trigonal Tl₂Se [P3̄m1], on the lattice of In2Se
functional: r2SCAN meta-GGA
mean distance to the nearest neighbour: 2.925 Å
mean distance from the Tl site to its 6 nearest neighbours: 3.076 Å

trigonal In₂Se [P3̄m1], on the lattice of In2Te
functional: r2SCAN meta-GGA
mean distance to the nearest neighbour: 3.033 Å
mean distance from the Se site to its 6 nearest neighbours: 3.033 Å

monoclinic ZrYBa₂O₆ [C2/m], +2.4% biaxial strain in the (001) plane, other dimensions held
functional: r2SCAN meta-GGA
mean distance to the nearest neighbour: 2.270 Å
shortest distance from Zr to its first shell of neighbours: 2.118 Å
longest distance from Zr to its first shell of neighbours: 2.120 Å

rock-salt HfN [Fm-3m], +5.4% shear strain between [001] and [110]
functional: r2SCAN meta-GGA
mean distance to the nearest neighbour: 2.263 Å
shortest distance from Hf to its first shell of neighbours: 2.263 Å
longest distance from Hf to its first shell of neighbours: 2.263 Å

tetragonal Pd₃Au₄ [I4/mmm], on the lattice of Au4Cu3
functional: GGA-PBEsol
mean distance to the nearest neighbour: 2.656 Å
mean distance from the Pd site to its first shell of neighbours: 2.771 Å

Si2GeAl [Cm], on the lattice of Si2GeSn
functional: r2SCAN meta-GGA
mean distance to the nearest neighbour: 2.514 Å
mean distance from the Al site to its 8 nearest neighbours: 2.938 Å

CsNaMg2Sb2 [P-3m1], on the lattice of CsNaCd2Sb2
functional: r2SCAN meta-GGA
mean distance to the nearest neighbour: 3.111 Å
mean distance from the Mg site to its 7 nearest neighbours: 3.001 Å

rhombohedral VB₂ [R3̄m], on the lattice of WB2
functional: r2SCAN meta-GGA
mean distance to the nearest neighbour: 1.921 Å
mean distance from the V site to its 10 nearest neighbours: 2.342 Å